Simulation summary

[ωB97M-V/SMD//B3LYP-D4] the third transition state in the aqueous cleavage of the Si-Si bond of SiH2(OH)-SiH2PH2 (a cluster model of phosphorus-doped silicon) by OH⁻, 3 further explicit waters, etchant at 1 mol/L, associative path; at this point: H transfer: IAO charge on the central Si atom = 1.35 e, intrinsic atomic orbital (IAO) charge of the departing silicon = 0.05 e
[ωB97M-V/SMD//B3LYP-D4] second intermediate in the aqueous cleavage of the Si-Si bond of Si(SiH3)(CH3)(OH)-SiH3 (a cluster model of silicon with carbon) by F⁻, 3 further explicit waters, etchant at 1 mol/L, associative path; at this point: with the bond broken and a new group on the center: IAO charge on the central Si atom = 1.44 e, intrinsic atomic orbital (IAO) charge of the departing silicon = -0.23 e, WBI(Si–F, new bond) = 0.58
[ωB97M-V/SMD//B3LYP-D4] the third transition state in the aqueous oxidation of the Si-Ge bond of Si(GeH3)(OH)2-GeH3 (a cluster model of SiGe) by H2O2 with F⁻, 3 further explicit waters, etchant at 1 mol/L, its parts already together, multistep oxidation; at this point: Ge-O forms, O-O breaks and 2 H transfers: IAO charge on the central Si atom = 1.60 e, intrinsic atomic orbital (IAO) charge of the departing germanium = -0.35 e
[ωB97M-V/SMD//B3LYP-D4] third transition state in the aqueous cleavage of the Si-Si bond of Si(SiH3)(OH)2-SiH3 (a cluster model of silicon) by OH⁻ with N(CH3)4⁺, 3 further explicit waters, etchant at 1 mol/L, its parts already together, associative path; at this point: H transfer: IAO charge on the central Si atom = 1.50 e, intrinsic atomic orbital (IAO) charge of the departing silicon = -0.06 e
[ωB97M-V/SMD//B3LYP-D4] fourth transition state in the aqueous cleavage of the Si-Ge bond of SiHF2-GeH3 (a cluster model of SiGe) by HF2⁻, 3 further explicit waters, etchant at 1 mol/L, associative path; at this point: H transfer: IAO charge on the central Si atom = 1.80 e, intrinsic atomic orbital (IAO) charge of the departing germanium = -0.26 e
[ωB97M-V/SMD//B3LYP-D4] second intermediate in the aqueous cleavage of the Si-Ge bond of SiH(GeH3)F-GeH3 (a cluster model of SiGe) by F⁻, 3 further explicit waters, etchant at 1 mol/L, associative path; at this point: with the bond broken and a new group on the center: IAO charge on the central Si atom = 1.33 e, intrinsic atomic orbital (IAO) charge of the departing germanium = -0.40 e
[ωB97M-V/SMD//B3LYP-D4] second intermediate in the aqueous cleavage of the Si-Ge bond of Si(GeH3)(OH)2-GeH3 (a cluster model of SiGe) by F⁻, 3 further explicit waters, etchant at 1 mol/L, associative path; at this point: with the bond broken and a new group on the center: IAO charge on the central Si atom = 1.61 e, intrinsic atomic orbital (IAO) charge of the departing germanium = -0.36 e, WBI(Si–F, new bond) = 0.60
[ωB97M-V/SMD//B3LYP-D4] second intermediate in the aqueous cleavage of the Si-Si bond of SiF3-Si(SiH3)3 (a cluster model of silicon) by water, 3 further explicit waters, in pure water, associative path; at this point: with the bond broken and a new group on the center: IAO charge on the central Si atom = 2.13 e, intrinsic atomic orbital (IAO) charge of the departing silicon = -0.56 e, WBI(Si–O, new bond) = 0.83
[ωB97M-V/SMD//B3LYP-D4] third transition state in the aqueous cleavage of the Si-Si bond of Si(SiH3)2(OH)-SiH3 (a cluster model of silicon) by HF, 1 further explicit water, etchant at 1 mol/L, associative path; at this point: H transfer: IAO charge on the central Si atom = 1.07 e, intrinsic atomic orbital (IAO) charge of the departing silicon = 0.04 e
[ωB97M-V/SMD//B3LYP-D4] second intermediate in the aqueous cleavage of the Si-Si bond of Si(OH)3-SiH3 (a cluster model of silicon) by NH3, 3 further explicit waters, etchant at 1 mol/L, associative path; at this point: with the bond broken and a new group on the center: IAO charge on the central Si atom = 1.93 e, intrinsic atomic orbital (IAO) charge of the departing silicon = -0.24 e, WBI(Si–N, new bond) = 0.52
[ωB97M-V/SMD//B3LYP-D4] the second intermediate in the aqueous cleavage of the Si-Si bond of Si(OH)3-SiH3 (a cluster model of silicon) by F⁻, 3 further explicit waters, etchant at 1 mol/L, associative path; at this point: with the bond broken and a new group on the center: IAO charge on the central Si atom = 1.98 e, intrinsic atomic orbital (IAO) charge of the departing silicon = -0.23 e, WBI(Si–F, new bond) = 0.60
[ωB97M-V/SMD//B3LYP-D4] second intermediate in the aqueous cleavage of the Si-As bond of Si(OH)3-AsH2 (a cluster model of arsenic-doped silicon) by HF2⁻, 3 further explicit waters, etchant at 1 mol/L, associative path; at this point: with the bond broken and a new group on the center: IAO charge on the central Si atom = 1.99 e, intrinsic atomic orbital (IAO) charge of the departing arsenic = -0.60 e, WBI(Si–F, new bond) = 0.61
[ωB97M-V/SMD//B3LYP-D4] second intermediate in the aqueous cleavage of the Si-Si bond of SiH(SiH3)2-SiH3 (a cluster model of silicon) by F⁻ with NH4⁺, 3 further explicit waters, etchant at 1 mol/L, its parts already together, associative path; at this point: with the bond broken and a new group on the center: IAO charge on the central Si atom = 0.72 e, intrinsic atomic orbital (IAO) charge of the departing silicon = -0.29 e
[ωB97M-V/SMD//B3LYP-D4] the third intermediate in the aqueous cleavage of the Si-Si bond of SiH2(SiH3)-SiH3 (a cluster model of silicon) by water (helped by ethylenediamine), 3 further explicit waters, etchant at 1 mol/L, associative path; at this point: with the bond broken and a new group on the center: IAO charge on the central Si atom = 0.87 e, intrinsic atomic orbital (IAO) charge of the departing silicon = -0.32 e, WBI(Si–O, new bond) = 0.88
[ωB97M-V/SMD//B3LYP-D4] the third intermediate in the aqueous cleavage of the Si-Si bond of SiF-Si under the dimer of a nine-atom cage cut from Si(100) and capped with H (a cluster model of silicon) by HF2⁻, 3 further explicit waters, etchant at 1 mol/L, associative path; at this point: with the bond broken and a new group on the center: IAO charge on the central Si atom = 1.23 e, intrinsic atomic orbital (IAO) charge of the departing silicon = -0.32 e
[ωB97M-V/SMD//B3LYP-D4] third transition state in the aqueous cleavage of the Si-H bond of SiH2(SiH3)-H (a cluster model of silicon) by OH⁻, 3 further explicit waters, etchant at 1 mol/L, associative path; at this point: H transfer: IAO charge on the central Si atom = 0.85 e, intrinsic atomic orbital (IAO) charge of the departing hydrogen = -0.45 e